compound	theory	work per unit area to separate the interface into two free surfaces [J/m²]	shortest distance across the interface [Å]	contact potential difference [eV]
tetragonal Hf3Te2 (001) with a fcc Al (100) overlayer	r2SCAN+rVV10	0.436	3.12	0.227